Computed values

Cu$_{2}$Al$_{2}$Se$_{2}$TeS in P1
functional: DFT (r2SCAN)
mean interatomic distance between sulfur and its 4 nearest neighbouring atoms: 2.298 angstrom

Cd4SeTeS2 in Amm2
functional: DFT (r2SCAN)
mean interatomic distance between sulfur and its 4 nearest neighbouring atoms: 2.579 angstrom

Li2MgSnS4 in Pc
functional: DFT (r2SCAN)
mean interatomic distance between sulfur and its 4 nearest neighbouring atoms: 2.436 angstrom

Au3Al3SeS5 in Cm
functional: hybrid DFT (HSE06)
mean interatomic distance between sulfur and its 4 nearest neighbouring atoms: 2.390 angstrom
mean interatomic distance between selenium and its 4 nearest neighbouring atoms: 2.476 angstrom

BaCoS$_{2}$O$_{8}$ in C2/m
functional: DFT (r2SCAN)
mean interatomic distance between sulfur and its 4 nearest neighbouring atoms: 1.477 angstrom

Cd$_{3}$Zn$_{3}$Te$_{2}$S$_{2}$Se$_{2}$ in Cm
functional: hybrid DFT (HSE06)
mean interatomic distance between sulfur and its 4 nearest neighbouring atoms: 2.486 angstrom
mean interatomic distance between tellurium and its 4 nearest neighbouring atoms: 2.700 angstrom

Au$_{2}$Rh$_{2}$Ge$_{2}$Se$_{5}$S$_{3}$ in Cm
functional: hybrid DFT (HSE06)
mean interatomic distance between sulfur and its 4 nearest neighbouring atoms: 2.384 angstrom
mean interatomic distance between selenium and its 4 nearest neighbouring atoms: 2.552 angstrom

Cd3Hg2SeS4 in Imm2
functional: hybrid DFT (HSE06)
mean interatomic distance between sulfur and its 4 nearest neighbouring atoms: 2.563 angstrom

AuRhGeSeS$_{3}$ in C2/m
functional: hybrid DFT (HSE06)
mean interatomic distance between sulfur and its 4 nearest neighbouring atoms: 2.401 angstrom
mean interatomic distance between selenium and its 4 nearest neighbouring atoms: 2.541 angstrom

Hg4Mg6SeSTe8 in No. 6
functional: hybrid DFT (HSE06)
mean interatomic distance between sulfur and its 4 nearest neighbouring atoms: 2.606 angstrom
mean interatomic distance between selenium and its 4 nearest neighbouring atoms: 2.709 angstrom

Sc$_{2}$Ag$_{2}$Ti$_{2}$Se$_{7}$S in Cm
functional: DFT (r2SCAN)
mean interatomic distance between sulfur and its 4 nearest neighbouring atoms: 2.509 angstrom
mean interatomic distance between selenium and its 4 nearest neighbouring atoms: 2.631 angstrom

Cd$_{4}$SeS$_{3}$ in Amm2
functional: DFT-PBEsol
mean interatomic distance between sulfur and its 4 nearest neighbouring atoms: 2.538 angstrom

RbCuMnTeS in C2221
functional: hybrid DFT (HSE06)
remark: not the ground state
mean interatomic distance between sulfur and its 4 nearest neighbouring atoms: 2.440 angstrom

Cu$_{2}$In$_{2}$Te$_{3}$S in C2
functional: hybrid DFT (HSE06)
mean interatomic distance between sulfur and its 4 nearest neighbouring atoms: 2.426 angstrom
mean interatomic distance between tellurium and its 4 nearest neighbouring atoms: 2.709 angstrom

RhSeSO8 in Cm
functional: rev-vdW-DF2
mean interatomic distance between sulfur and its 4 nearest neighbouring atoms: 1.507 angstrom
mean interatomic distance between selenium and its 4 nearest neighbouring atoms: 1.714 angstrom

Au$_{3}$Al$_{3}$Se$_{5}$S in Cm
functional: hybrid DFT (HSE06)
mean interatomic distance between sulfur and its 4 nearest neighbouring atoms: 2.416 angstrom
mean interatomic distance between selenium and its 4 nearest neighbouring atoms: 2.510 angstrom

Li$_{2}$MgSnSe$_{3}$S in Pc
functional: DFT (r2SCAN)
mean interatomic distance between sulfur and its 4 nearest neighbouring atoms: 2.428 angstrom
mean interatomic distance between selenium and its 4 nearest neighbouring atoms: 2.566 angstrom

Mg$_{2}$TeS in Cmmm
functional: hybrid DFT (HSE06)
mean interatomic distance between sulfur and its 4 nearest neighbouring atoms: 2.470 angstrom

ZnCd$_{4}$SeS$_{4}$ in P1
functional: hybrid DFT (HSE06)
mean interatomic distance between sulfur and its 4 nearest neighbouring atoms: 2.515 angstrom

CdHg$_{3}$Se$_{2}$S$_{2}$ in Cmm2
functional: DFT (r2SCAN)
mean interatomic distance between sulfur and its 4 nearest neighbouring atoms: 2.579 angstrom

platinum sulfide Pt$_{5}$S$_{4}$ in P2$_{1}$/c
functional: DFT (r2SCAN)
mean interatomic distance between sulfur and its 4 nearest neighbouring atoms: 2.399 angstrom

AgHg$_{2}$GaSe$_{2}$S$_{2}$ in Fmm2
functional: DFT (r2SCAN)
mean interatomic distance between sulfur and its 4 nearest neighbouring atoms: 2.508 angstrom

Cd8SeSTe6 in Pm
functional: DFT-PBEsol
mean interatomic distance between sulfur and its 4 nearest neighbouring atoms: 2.605 angstrom
mean interatomic distance between selenium and its 4 nearest neighbouring atoms: 2.696 angstrom

BaCaAg2TeSF2 in Imm2
functional: hybrid DFT (HSE06)
mean interatomic distance between sulfur and its 4 nearest neighbouring atoms: 2.730 angstrom